Simulation summary

1. trigonal La2O3(0001)/cubic Ir(110) stack: r2SCAN+rVV10 (remark: an idealized interface; this method failed its lab check) high-frequency (clamped-ion) inverse interface capacitance -0.7 m²/F, EOT adder in the frozen-ion approximation -0.3 Å
2. tetragonal MgF2(100)/cubic TiC(100) stack: r2SCAN+rVV10 (remark: an idealized interface; this method failed its lab check) high-frequency (clamped-ion) inverse interface capacitance 4.1 m²/F, EOT adder in the frozen-ion approximation 1.4 Å
3. orthorhombic AlGaN2(010)/cubic TiC(100) stack: r2SCAN+rVV10 (remark: an idealized interface; this method failed its lab check) high-frequency (clamped-ion) inverse interface capacitance 0.2 m²/F, EOT adder in the frozen-ion approximation 0.1 Å
4. rock-salt MgO(100)/hexagonal WN(10-10) stack: r2SCAN+rVV10 (remark: an idealized interface; this method failed its lab check) high-frequency (clamped-ion) inverse interface capacitance 0.2 m²/F, EOT adder in the frozen-ion approximation 0.1 Å
5. ferroelectric orthorhombic HfO2(210)/tetragonal TiAl(101) stack: r2SCAN+rVV10 (remark: an idealized interface; this method failed its lab check) high-frequency (clamped-ion) inverse interface capacitance -0.6 m²/F, EOT adder in the frozen-ion approximation -0.2 Å
6. TiO2(101) (P42/mnm)/fcc Pd(111) stack: r2SCAN+rVV10 (remark: carriers leaked into the film; an idealized interface; this method failed its lab check) high-frequency (clamped-ion) inverse interface capacitance -1.4 m²/F, EOT adder in the frozen-ion approximation -0.5 Å
7. ferroelectric orthorhombic ZrO2(100)/tetragonal WSi2(001) stack: r2SCAN+rVV10 (remark: carriers leaked into the film; an idealized interface; this method failed its lab check) high-frequency (clamped-ion) inverse interface capacitance -1.8 m²/F, EOT adder in the frozen-ion approximation -0.6 Å
8. Pnma SrZrO3(001) on Pm-3m NiAl(110): r2SCAN+rVV10 (remark: an idealized interface; this method failed its lab check) high-frequency (clamped-ion) inverse interface capacitance 0.7 m²/F, EOT adder in the frozen-ion approximation 0.2 Å